Calculated properties

monoclinic indium gallium zinc oxide [P2/m, monoclinic], pair made of a Zn antisite on the Ga site and N substituting for O, cation-ordered structure, O site coordinated by 2 Ga + 2 Zn, average distance 1.99 Å, total magnetic moment 2 μB for q = 0 and 1 μB for q = -1, metastable configuration for q = -1 by DD-r2SCAN (remark: one charge is never the lowest (negative U); the pair isn't bound at some charges; such values missed their lab check) => Franck–Condon shift dFC in charge state 0, from the geometry of charge state -1 0.83 eV, Huang–Rhys factor S for relaxation in charge state 0 from the geometry of charge state -1 23, effective phonon energy ħΩ in charge state 0, along the 0/-1 configuration coordinate 30 meV, Franck–Condon shift dFC in charge state -1, from the geometry of charge state 0 0.97 eV, Huang–Rhys factor S for relaxation in charge state -1 from the geometry of charge state 0 24, effective phonon energy ħΩ in charge state -1, along the 0/-1 configuration coordinate 34 meV
the gas-phase dissociative ionization e⁻ + BF3(thf) → BF2(thf)⁺ + F + 2 e⁻, thf: tetrahydrofuran by CCSD(T)//ωB97X-D3(BJ) (remark: not checked against measurements) => thermodynamic threshold (T = 0 K) 12.04 eV
α-cristobalite SiO2(101) surface with 4.9 single silanol groups per nm², gain peak (mostly the rock of CH3 bonded to N) in the infrared difference spectrum (after less before, reacting groups only, field normal to the surface, 20 cm-1 line width) of the step O-HfCl3* + Me2NNH2 → O-HfCl2(NHNMe2)* + HCl (earlier: HfCl4 binds at O-H and loses Cl as HCl), 1.6 nm² surface cell by r2SCAN+rVV10 (remark: such values missed their lab check in r2SCAN+rVV10; the product may have lower forms) => harmonic frequency ω 1261 cm^-1
Rh atom inserted into amorphous Si2N2O, charge state q = +3, electron chemical potential at midgap, average over the cells' most stable sites by r²SCAN (remark: not checked against measurements; a learned potential made the glass; the guest binds to a flaw of the glass in some cells) => insertion energy relative to bulk Rh 7.94 eV, dissolution energy with respect to a free Rh atom 2.53 eV
the reaction Co(tmeda)Cl2* → Co(CH3N(CH2)CH2CH2N(CH3)CH3)Cl2* + H* on Si-terminated CoSi2(111) precovered with 8.1 H per nm², 1.49 nm² cell, tmeda: tetramethylethylenediamine by harmonic transition-state theory on optB88-vdW//rev-vdW-DF2 (remark: the same calculation in rev-vdW-DF2 missed its lab check on clean surfaces' barriers; an adsorbed state may be short-lived; it may split as it lands; the layer has a lower arrangement that the search missed; the barrier may be far too high, as the path may not begin at the reactant's lowest pose; may be too fast, as any rise to the separated fragments isn't counted) => 200 °C forward rate constant, log10(k/s⁻¹) -10.0, 300 °C forward rate constant, log10(k/s⁻¹) -5.8, 400 °C forward rate constant, log10(k/s⁻¹) -2.9
sinoite (disilicon dinitride oxide), pair made of an O antisite on the N site and F substituting for O, charge +1, spin 1/2, about C1 symmetry, nucleus: O with 3 Si at 1.72 to 1.86 Å, part of the defect, 1.86 Å from the atom with the most spin by r2SCAN on HSE06 geometries (remark: this charge is never the stable one; in a test radical the isotropic part was over 25% off the all-electron value) => Fermi contact hyperfine coupling a_iso of ¹⁷O -169 MHz, ¹⁷O dipolar hyperfine coupling T (A∥ = a_iso + 2T) -13.6 MHz
clean m-ZrO2(-111), surface Zr atom (bonded to 6 O, and to Cl of the adsorbate; 1.3 Å below the adsorbate-free surface's top heavy atom; one of 4 alike) beside reacted GeCl4 (split into Cl3Ge (on O and Zr) and Cl (on Zr)), adsorbed at an areal density of 0.75/nm² by HSE06 ΔSCF on r2SCAN+rVV10 geometries (remark: its lab check passed, but had no case like this; other products may be lower; less sure for a transition metal in a compound) => Zr 3d5/2 chemical shift referenced to the substrate's own Zr 3d5/2 line 0.06 eV
amorphous-phase Y2O3, one triplet O2 molecule, diffusion bottleneck in a single cell, its center 1.78 Å from the closest atom of the guest-free glass, closest contact d(O···O) = 2.12 Å by r2SCAN on r2SCAN+rVV10 geometries (remark: not checked against measurements; a learned potential made the glass; bonds of the glass change; the search can miss sites where the gas takes an electron or reacts; for the intact gas, which may also react with the glass; the gas reacts beyond the saddle; the gas is partly an ion, which semilocal DFT favours; some of the gas's spin passes to the glass; a lower path may be missing; the top is approximate, as no saddle converged) => activation energy of permeability (peak of the lowest-barrier path across the glass, gas-phase reference) 3.25 eV
anatase TiO2 supercell of 16 formula units containing 3 substitutional B (Ti site) and 1 interstitial B, most stable configuration found, cell and ions fully relaxed, P1 symmetry, ideal anatase axes (a ≤ b), single-domain response at fixed strain, T = 0 K by PBEsol (remark: the same calculation in r2SCAN+rVV10 missed its lab check) => ⟨εs⟩ 29.1, zero-frequency relative permittivity along a 35.7, εb(0) 29.5, εc(0) 22.0
AlN(0001), with three F for every four top Al atoms, surface Al atom (bonded to 3 N, and to Cl of the adsorbate; 1.7 Å below the adsorbate-free surface's top heavy atom) beside intact adsorbed HCl, coverage 1.00 per nm² by r2SCAN ΔSCF on r2SCAN+rVV10 geometries (remark: its lab check passed, but had no case like this; the slab has an unscreened polarization field; at best metastable, as a reacted form is lower; a bond of the surface opens) => relaxation contribution to the Al 2p3/2 chemical shift with respect to the substrate peak 0.15 eV
wurtzite gallium mononitride [P6_3mc, hexagonal], pair made of Zn substituting for Ga and Cd substituting for Ga, spin-polarized, total moment 2 μB at charge state 0 and 1 μB at charge state -1 by HISS (remark: this method missed its lab check) => acceptor level (0/-) above Ev 0.59 eV, acceptor level (0/-) below Ec 3.47 eV
In-Ga-O in the amorphous phase (In:Ga at. ratio 1:1), In atom (neighbours O at 2.05, 2.06 and 2.08 Å; nearest metal In at 3.19 Å; 1.56 Å from the defect) with the most spin in its sphere at an O vacancy with one H 3.4 Å away (charge 0; as H on metal; the missing O was bonded to 3 In and 1 Ga; the metals nearest to the vacant site are In at 1.6 Å, Ga at 2.2 Å, In at 2.3 Å, In at 3.3 Å and Ga at 3.6 Å) by r²SCAN (remark: not checked against measurements; a learned potential made the glass; this method's Ga and In couplings were 30 to 70% too small in two measured radicals; the isotropic part lacks core polarization; this form is never the stable one in HSE06) => ¹¹⁵In isotropic hyperfine coupling constant 3321 MHz, principal value of A(¹¹⁵In) with the smallest magnitude 3220 MHz, ¹¹⁵In hyperfine interaction along the principal axis of second-strongest coupling 3224 MHz, ¹¹⁵In hyperfine coupling tensor principal component (largest in magnitude) 3519 MHz
reaction Al(N(CH3)2)I2* → Al(N(CH3)2)I* + I* on Al-terminated D023-ZrAl3(110) by RPBE//rev-vdW-DF2 (remark: no saddle was found on the path; the top lies below the separated reactants or products) => maximum energy along the proposed reaction path, relative to the adsorbed reactant -0.05 eV, maximum energy along the proposed reaction path, relative to the gas-phase reactant -1.56 eV
rhombohedral perovskite lanthanum aluminium oxide, pair made of a H interstitial defect and a H interstitial defect, charge +2, Ci symmetry, local vibrational mode: the 4th highest of 5, shared by the defect's H and H by r²SCAN => change in harmonic vibrational wavenumber upon substituting deuterium for both hydrogen atoms in the defect -323.2 cm^-1, harmonic isotopic frequency ratio ω_H/ωD (D substituted at both H sites of the defect) 1.400
molybdenum [Im-3m, cubic], ordered substitutional alloy with Cd occupying 1/16 of the Mo sites, charge-neutral Mo15Cd cell with Pm-3m symmetry, uniaxial tensile loading along [100], all other stress components relaxed to zero by r²SCAN => lateral strain ε_lat normal to the plane containing the load axis and [010] at 12.5% longitudinal tensile strain -3.7 %, lateral strain ε_lat normal to the plane containing the load axis and [010] at 13.8% longitudinal tensile strain -4.2 %, lateral strain ε_lat normal to the plane containing the load axis and [010] at 15% longitudinal tensile strain -4.7 %
reaction Ni(iPr-dad)2* → Ni(iPr-dad)* + iPr-dad* on Al/Ni-terminated NiAl(110) precovered with 7.3 CH3 per nm², 1.64 nm² cell, iPr-dad: 1,4-diisopropyl-1,4-diazabutadiene by RPBE//rev-vdW-DF2 (remark: the clean surface's value is doubtful) => ΔΔE_TS (covered − clean, each vs. gas phase) 1.11 eV